TiSi$_2$ in Fddd, No. 70, Ir$_\text{Ti}$ defect, axes labelled so that c > b > a
functional: LAK + defect scattering theory
remark: not checked against measurements
average residual resistivity per at.% over crystal directions, dilute limit: 29.9 μΩ cm per at.%

the gas-phase ligand exchange Rh(cod)Cp + AlH3 → RhH(cod) + AlH2Cp, cod: 1,5-cyclooctadiene
functional: ωB97M-V//ωB97X-D3(BJ)
remark: not checked against measurements; one step's saddle wasn't found in DFT
enthalpy of the singlet transition state for step 1 of 2 relative to the separated reactants at 298 K: 9.2 kJ/mol